Calculated properties

With r2SCAN+rVV10, we obtain for the ligand transfer F* + Sn(acac)2 → acac* + SnF(acac), which hands acac to a top Mg atom (originally bonded to 5 F) on MgF2(110) (cell area 1.58 nm²) a length of the new O-Mg bond in the product of 1.94 Å.